First-principles data

| Formula | Space group | Case | experiment | Theory | Remark | Result |
|---|---|---|---|---|---|---|
| hcp Fe | P63/mmc | Co substituting for Fe, 1 in 36 | - | DFT (r2SCAN) | - | near-Fermi-level density of states (DOS, window half-width ≈ 0.4 eV) 0.961 states/eV per atom; degree of spin polarisation around EF -72.56 %; net μ_spin per cell 97.41 μB; maximum spin magnetic moment on a single atom 2.856 μB |
| Co4Pd2PtMn2 | C2/m | - | - | HISS | - | near-Fermi-level density of states (DOS, window half-width ≈ 0.4 eV) 0.304 states/eV per atom; degree of spin polarisation around EF -36.71 %; maximum spin magnetic moment on a single atom 4.156 μB |
| TiPtSe3Te | P3m1 | Rh substituting for Pt, 1 in 4 | - | rVV10 | - | near-Fermi-level density of states (DOS, window half-width ≈ 0.4 eV) 0.585 states/eV per atom |
| ditungsten trinitride (W2N3) | P63/mmc | - | - | SG4 | - | near-Fermi-level density of states (DOS, window half-width ≈ 0.4 eV) 0.389 states/eV per atom |
| HgSnBi2 | Fm-3m | Ga_Sn, 1-in-8 replacement | - | hybrid DFT (HSE06) | - | near-Fermi-level density of states (DOS, window half-width ≈ 0.4 eV) 0.548 states/eV per atom |
| ScCoP | Pnma | (010) surface, 5.6 Å film | - | HISS | - | calculated bandgap energy 0.0 eV |
| TiP2O6F2 | P-3 | sheet, 1 layer | - | DFT (r2SCAN) | doubtful: it includes the strain energy of another functional's geometry | E_form -2.8 eV/atom |
| W2MoAl | P42/mmc | - | - | hybrid DFT (HSE06) | - | near-Fermi-level density of states (DOS, window half-width ≈ 0.4 eV) 0.334 states/eV per atom |
| TiCu2 | P6/mmm | - | - | DFT (LDA) | - | calculated bandgap energy 0.0 eV |
| YMnCrSi2 | I-4m2 | Fe_Mn, 1-in-5 replacement | - | DFT (r2SCAN) | doubtful | a 3.976 Å; unit cell dimension c 10.50 Å; average distance from the dopant site to its 4 nearest neighbors 2.361 Å; relative variation of the volume per atom -1.603 % |
| titanium disulphide (TiS2) | I41/amd | Fe_Ti, 1-in-8 replacement | - | SOGGA | - | substitution energy 3.3 eV |
| FeTeO3F | P21/c | (001) face, 18.5 Å thick | - | HSE12s | not the ground state | CBM depth below vacuum 3.7 eV |
| CoPt2Cu4 | Immm | (010) face, 5.4 Å thick | - | EAM (force field) | - | surface energy per unit area 2.2 J/m2 |
| Ca2Ir3PtSi4 | C222 | Fe_Ir (4-fold site), 1-in-9 replacement | - | DFT (r2SCAN) | - | near-Fermi-level density of states (DOS, window half-width ≈ 0.4 eV) 0.452 states/eV per atom |
| LaNiCuSi2 | P4/nmm | - | - | PET-OMat-S (machine-learned potential) | without LO-TO splitting | highest optical phonon frequency at Γ 315 cm⁻¹ |
| strontium orthogermanate (Sr2GeO4) | P21/c | Ru_Ge, 1-in-4 replacement | - | DFT-PBEsol | - | a 5.779 Å; length of lattice vector b 7.138 Å; unit cell dimension c 11.31 Å; average distance from the dopant site to its 4 nearest neighbors 1.893 Å; relative variation of the volume per atom -0.137 % |
| Ru4Ir4Ni | I4/mmm | - | - | optB88-vdW | - | calculated bandgap energy 0.0 eV |
| Ca3PdIn3Ge2 | P31m | neutral V_Ge, 27-atom host supercell | - | DFT (r2SCAN) | - | mean outward relaxation of the nearest neighbours around the defect 0.002 Å; largest host-atom relaxation distance 0.094 Å |
| YRhSb | F-43m | (110) face, 11.4 Å thick | - | N12 | - | WF 3.3 eV |
| Zr3Ti3V4Si6 | Amm2 | - | - | hybrid DFT (HSE06) | - | near-Fermi-level density of states (DOS, window half-width ≈ 0.4 eV) 0.449 states/eV per atom |
| RuCoCu | P-3m1 | - | - | hybrid DFT (HSE06) | doubtful: it includes the strain energy of another functional's geometry | E_form 0.1 eV/atom |
| MnCo2 | Cmcm | (001) face, 3.9 Å thick | - | hybrid DFT (HSE06) | doubtful | WF 4.3 eV |
| Ge4S6SeTe | R3m | - | - | DFT-PBEsol | - | cell volume per atom 20 Å3/atom |
| cubic BaSnO3 | Pm-3m | - | band gap 3.1 eV (perovskite) | DD-r²SCANH | - | calculated widest DOS gap near the Fermi level EF 3.563 eV; calculated HOMO-LUMO gap 3.563 eV |